DFT results

compound & symmetry & system & functional & result \\
\hline
TbNi₂CuSi₆ (terbium nickel copper silicide) & Cmcm, No. 63 & U: 5, valence: 3 & r2SCAN+U, with Tb³⁺ and U = 5 eV & energy position of the topmost occupied 4f state from r²SCAN+U -4.1 eV; position of the lowest unoccupied 4f level (r2SCAN+U) 2.1 eV \\
VReRhGa & F-43m & - & r2SCAN & phonon-limited resistivity at 300 K along the most conductive direction (r2SCAN) 47.51 μΩ-cm; ρ_max/ρ_min over crystal directions in r2SCAN 1; phonon contribution to the resistivity at 77 K (Ziman formula, r2SCAN meta-GGA) 6.70 μΩ-cm; phonon-limited (1/ρ)(dρ/dT) at T = 300 K from r2SCAN 0.368 % per K; r2SCAN Drude scattering time τ at 300 K 27.8 fs; r2SCAN plasma frequency 1.93 eV \\